Simulation summary

formula & symmetry & theory & result \\
\hline
FrLuMo2O8 & #164 & r2SCAN+U & rms displacement along one axis at 298 K (Fr) 0.167 Å; rms displacement along one axis at 298 K (Lu) 0.109 Å; rms displacement along one axis at 298 K (Mo) 0.107 Å; rms displacement along one axis at 298 K (O) 0.174 Å \\
G-phase Zr6Co16Ge7 & - & r2SCAN & rms displacement along one axis at 298 K (Zr) 0.065 Å; rms displacement along one axis at 298 K (Co) 0.064 Å; rms displacement along one axis at 298 K (Ge) 0.064 Å \\
MnVO(PO4) & #2 & r2SCAN+U & rms displacement along one axis at 298 K (Mn) 0.083 Å; rms displacement along one axis at 298 K (V) 0.066 Å; rms displacement along one axis at 298 K (P) 0.063 Å; rms displacement along one axis at 298 K (O) 0.082 Å \\
BaAlSi4O3N5 & #36 & r2SCAN & rms displacement along one axis at 298 K (Ba) 0.110 Å; rms displacement along one axis at 298 K (Al) 0.066 Å; rms displacement along one axis at 298 K (Si) 0.057 Å; rms displacement along one axis at 298 K (O) 0.091 Å; rms displacement along one axis at 298 K (N) 0.078 Å \\
K3(CO3)F & #167 & r2SCAN & rms displacement along one axis at 298 K (K) 0.141 Å; rms displacement along one axis at 298 K (C) 0.122 Å; rms displacement along one axis at 298 K (O) 0.154 Å; rms displacement along one axis at 298 K (F) 0.124 Å \\
LaIrF7 & #14 & r2SCAN & rms displacement along one axis at 298 K (La) 0.085 Å; rms displacement along one axis at 298 K (Ir) 0.083 Å; rms displacement along one axis at 298 K (F) 0.137 Å \\
TlBaAsS4 & #11 & r2SCAN+rVV10 & rms displacement along one axis at 298 K (Tl) 0.185 Å; rms displacement along one axis at 298 K (Ba) 0.134 Å; rms displacement along one axis at 298 K (As) 0.126 Å; rms displacement along one axis at 298 K (S) 0.146 Å \\
FeGaRuO6 & #163 & r2SCAN+U & rms displacement along one axis at 298 K (Fe) 0.071 Å; rms displacement along one axis at 298 K (Ga) 0.069 Å; rms displacement along one axis at 298 K (Ru) 0.056 Å; rms displacement along one axis at 298 K (O) 0.072 Å \\